Formula	System	Functional	Remark	Result
the reaction Co(CH2CHCH2)(CO)3(g) + AlH(CH3)2(g) → CoAl(s) + 5/2 C2H2(g) + 3 CO(g) + 7/2 H2(g)	-	optB88-vdW//rev-vdW-DF2	this method missed its lab check, putting depositions too far uphill	electronic reaction energy 7.40 eV; reaction free energy with each gas at 1 bar (200 °C) 2.32 eV; reaction free energy with each gas at 1 bar (300 °C) 1.43 eV; reaction free energy with each gas at 1 bar (400 °C) 0.55 eV
brookite GeO2	stress-free, space group Pbca	r²SCAN+rVV10	not checked against measurements; the brookite cell's phonons weren't tested	mean bond length of Ge 1.886 Å; effective coordination number of Ge 6
W substituting for Al at the (101)[010] symmetric tilt grain boundary in θ-CuAl2	1.08 solute atoms/nm²	r²SCAN + Landauer transport	this method missed its lab check on pure metals' clean boundaries; a lower structure of the clean boundary exists; may not be converged	specific resistance added to the clean boundary's 0.188 fΩ m²; specific resistance 0.857 fΩ m²; mean electron reflection probability 45.6 %; Landauer conductance per area 0.5319 ×10¹⁵ S/m²
gaseous AlH2(NH2)⁻	doublet, anion of: amidodihydridoaluminium	ωB97X-D3(BJ)	the ion is at best metastable	Hirshfeld charge on the Al atom -0.17 e; Hirshfeld charge on each lone H on the central Al -0.24 e; Hirshfeld charge on the amido ligand -0.35 e; Hirshfeld spin population on the Al atom 0.82; Hirshfeld spin population on each lone H on the central Al 0.05; Hirshfeld spin population on the amido ligand 0.09